First-principles data

With PBE, we obtain for orthorhombic Ge1 O6 Ti2 in C222 (same cell size and shape as GeHf2O6) a theoretical band gap Eg of 2.89 eV. With HSE06@PBE, we obtain for rhombohedral lead hafnium zirconium oxide Pb2HfZrO6 in R3m (biaxial ε∥ = +2.4%, (11-20) plane) a theoretical minimum vertical band gap of 4.439 eV.